Calculations on the 24 In atoms in InGaZnO4 in a low-density amorphous state at 5.53 g/cm³ (quenched sample no. 4, free of defects) with r2SCAN with semicore states (remark: such values missed their lab check, which had only other elements; a learned potential made the glass) yield an overall mean magnitude of the ¹¹⁵In NMR quadrupolar coupling C_Q of 248 MHz, a site-averaged magnitude of the ¹¹⁵In NMR quadrupolar coupling C_Q (16 sites with 5 O in the first coordination shell) of 259 MHz and a site-averaged magnitude of the ¹¹⁵In NMR quadrupolar coupling C_Q (8 sites with 6 O in the first coordination shell) of 226 MHz.